Computed values

* Cu1 Hf3 (space group P4/mmm, no. 123): rev-vdW-DF2 (remark: doubtful: it includes the strain energy of another functional's geometry) formation energy from the elements -0.11 eV/atom
* Al1 As4 Ca4 Ga3 O4 (space group Cm, no. 8): r2SCAN+D3(BJ) (remark: doubtful: it includes the strain energy of another functional's geometry) formation energy from the elements -1.89 eV/atom
* Ba4 Co2 Cu4 O4 S3 Se1 (space group Amm2, no. 38): r²SCAN (remark: doubtful) formation energy from the elements -1.52 eV/atom
* As4 Bi1 In8 N2 Sb1 (space group Cm, no. 8): GGA-PBEsol formation energy from the elements 0.10 eV/atom
* Hf2 Se4 Te2 Ti1 (space group Cm, no. 8): rev-vdW-DF2 (remark: doubtful: it includes the strain energy of another functional's geometry) formation energy from the elements -1.10 eV/atom
* Ge3 Ni2 Pd1 Pt1 Si1 (space group Pm, no. 6): LAK (remark: doubtful: it includes the strain energy of another functional's geometry) formation energy from the elements -0.27 eV/atom
* Au1 Co1 Sn4 (space group R-3m, no. 166): N12 (remark: doubtful: it includes the strain energy of another functional's geometry) formation energy from the elements -0.18 eV/atom
* Al4 Cr1 Hf1 (space group Pmma, no. 51): GGA-PBEsol formation energy from the elements -0.10 eV/atom